DFT results

[r2SCAN + one-dimensional multiphonon theory with HSE06 coupling] m-HfO₂, Hg(Hf), M_tot = 1 μ_B at q = -3, M_tot = 0 μ_B at q = -4, metastable state at q = -3 (remark: one charge is never the lowest (negative U); it has rearranged away from the named sites; the repulsion is overstated; such values missed their lab check badly, and real capture can be far faster): direct MPE electron capture cross section at room temperature (initial charge -3) = 5.8e-21 cm²